First-principles data

formula; space group; case; theory; remark; result
CoNiP6; C2/m, #12; spin-orbit: if heavy; r2SCAN meta-GGA; -; "Allen-Dynes logarithmic average frequency ωln (r2SCAN, any SOC correction included) 33.9 meV; r2SCAN London penetration depth λL in the clean limit, including any SOC correction 92 nm; ξ_clean (r²SCAN, incl. spin-orbit coupling correction, if any) 108 nm; relative spread of the superconducting gap over the Fermi surface (r2SCAN, with any SOC correction) 61 %; electron–phonon coupling constant times mean square phonon energy (r2SCAN, including any spin–orbit correction) 719 meV²"
BaCaN4; C2/m, #12; -; DFT-LDA; -; heat of formation -0.84 eV per atom
SnMoO2; C2/m, #12; -; r2SCAN meta-GGA; -; "hyperbolic bandwidth 1.87 eV; CIE 1976 a,b chroma 7; CIE 1976 lightness (L*) 75; CIELAB a* 6; CIELAB b* 4; smallest principal value of ħω_p 0.57 eV"
Au3Sn; Pm-3m, #221; -; r2SCAN, from the Fermi surface; -; mean intraband plasma frequency 7.28 eV
NaCl-type thorium nitride; -; -; r2SCAN, from the Fermi surface; -; mean intraband plasma frequency 6.70 eV
Pt5Te6(2-1-12) slab; P-31c, #163; -; r2SCAN+D4; -; surface energy γ 0.51 J m-2
ScZrTi; P-6m2, #187; -; r2SCAN meta-GGA; the magnetic order is undecided; total magnetic moment per atom 0.00 μB/atom
KZnGaAs2(011) slab; Pnma, #62; -; r2SCAN+rVV10; -; surface energy γ 0.62 J m-2
calcite LuBO3; R-3c; -; PBE0, of the electrons alone, at long wavelengths; -; "linear birefringence 0.076; refractive index n 1.763"
Pd6PH2; P4/mmm, #123; -; r2SCAN meta-GGA; -; "ρ 10.13 g/cm3; energy relative to the most stable decomposition products 16 meV per atom; energy of cohesion 3.90 eV per atom; DOS at the Fermi level 0.35 per eV per atom"
InGa2Al10Sb11As2; C2, #5; -; r2SCAN meta-GGA; -; "modulus of rigidity (G) 33 GPa; Young's modulus 84 GPa"
orthorhombic dibarium silicate; -; -; r2SCAN meta-GGA; -; compression modulus 80 GPa
Rb4Mn3ZrO2F10; P4/mmm; -; PBEsol+U; -; "high-frequency relative permittivity 2.84; frequency of the softest optical mode at the Brillouin-zone center 44 cm^-1; highest zone-centre vibrational frequency including the LO shift 547 cm^-1; largest principal value of Z*(Zr) 7.07 e; highest principal index of refraction 1.72"
BeGa2ThN4(10-18) slab; P3121, #152; -; r2SCAN meta-GGA; -; ionization energy 4.33 eV
Be2SnAs6; C2/m, #12; temperature: 300; Boltzmann equation in PET-MAD, on a structure that the potential relaxed and DFT didn't; -; "mean LTC at 300 K (phonon Boltzmann equation, machine-learned force field) 17.57 W/m·K; κph at 300 K along the most thermally conductive direction, from the BTE using a machine learning potential (MLP) 34.27 W/m·K; smallest eigenvalue of κ_lat (ML potential, phonon BTE, T = 300 K) 4.71 W/m·K; max-to-min anisotropy ratio of the phonon thermal conductivity at 300 K from BTE calculations with a machine-learned force field 7.28; average lattice thermal conductivity without isotope scattering at 300 K from the Boltzmann transport equation with a machine-learned interatomic potential 18.01 W/m·K; mean frequency-normalised phonon linewidth at 300 K from MLIP-based Boltzmann transport 0.39 %"
Sn2GeSi(110) slab; I-42d, #122; -; r2SCAN meta-GGA; -; surface energy γ 0.95 J m-2
SnSi7N10; P21/m; -; HSE06 hybrid DFT; -; theoretical minimum direct band gap 2.17 eV
TaRu3C(111) slab; Pm-3m, #221; -; r2SCAN+rVV10; -; workfunction 5.18 eV
beryllium aluminium oxide; Pnma, #62; start: r²SCAN, carriers: holes; G0W0@r2SCAN, with spin-orbit coupling where it matters, at 300 K; -; DOS mass of holes mdh from G0W0 quasiparticle bands 2.15 m_0
Pb2P3O10; Cm, #8; -; r2SCAN+rVV10; -; average volume per atom 13.0 Å³/atom
AgAlSi2As4; I-4, #82; temperature: 300; Boltzmann equation in PET-MAD, on a structure that the potential relaxed and DFT didn't; -; "mean LTC at 300 K (phonon Boltzmann equation, machine-learned force field) 7.47 W/m·K; κph at 300 K along the most thermally conductive direction, from the BTE using a machine learning potential (MLP) 8.22 W/m·K; smallest eigenvalue of κ_lat (ML potential, phonon BTE, T = 300 K) 5.98 W/m·K; max-to-min anisotropy ratio of the phonon thermal conductivity at 300 K from BTE calculations with a machine-learned force field 1.38; average lattice thermal conductivity without isotope scattering at 300 K from the Boltzmann transport equation with a machine-learned interatomic potential 7.52 W/m·K; mean frequency-normalised phonon linewidth at 300 K from MLIP-based Boltzmann transport 0.87 %"
Cs2RbAg(10-2) slab; P21/m, #11; -; r2SCAN meta-GGA; perhaps lowered by a distortion; surface energy γ 0.08 J m-2
barium pyrocarbonate; Pna21, #33; -; HSE06 hybrid DFT; -; "high-frequency relative permittivity 2.38; frequency of the softest optical mode at the Brillouin-zone center 42 cm^-1; highest zone-centre vibrational frequency including the LO shift 1855 cm^-1"
SrLaTiN3; C2/c, #15; -; HSEsol; -; average volume per atom 16.1 Å³/atom
Ca2Ti3O8; Cmmm, #65; gap: G0W0; the Bethe-Salpeter equation (on r2SCAN's bands); -; "S1 exciton binding energy (BSE) 0.420 eV; energy spacing from the lowest singlet exciton (S1) to the first nondark one 180 meV; singlet–triplet exchange splitting of the lowest exciton 5.2 meV"
Ag2TaNbO6; R3, #146; -; HSE06 hybrid DFT; without LO-TO splitting; ω_max(Γ) 930 cm^-1
beta-manganese monosulfide; F-43m, #216; -; HSEsol; -; total magnetic moment per atom 0.00 μB/atom
NbMo2Al; Ama2, #40; -; r2SCAN meta-GGA; -; average volume per atom 15.8 Å³/atom
PaCu3; Pmmn, #59; -; r2SCAN meta-GGA; -; heat of formation 0.10 eV per atom
NbTcSi; P-62m, #189; -; PBEsol with the coupling to phonons; -; electronic heat capacity coefficient γel 13.06 mJ/(mol K²)
TlSb2O6; P-31m; -; r2SCAN+rVV10; -; "plasma energy along the a direction 2.41 eV; plasma frequency for light polarized along b 2.41 eV; c-axis plasma energy ħω_p 2.93 eV; maximum directional plasma frequency ωp,max 2.93 eV"
Cs8Ta6O19; I4/m; temperature: 600; r2SCAN meta-GGA; -; "r2SCAN-BTE phonon thermal conductivity at 600 K, maximised over all directions 0.43 W/m·K; r2SCAN-BTE orientationally averaged lattice thermal conductivity at 600 K in the isotopically pure limit 0.41 W/m·K; proportion of heat-carrying phonon scattering due to four-phonon interactions in an r2SCAN BTE calculation at 600 K 24.0 %; phonon mean free path at 50% cumulative lattice thermal conductivity at 600 K (BTE, r2SCAN) 3.1 nm; lattice thermal conductivity κa at 600 K from r2SCAN BTE calculations 0.39 W/m·K; κph(600 K) parallel to b from the Peierls–Boltzmann equation at the r²SCAN level 0.39 W/m·K"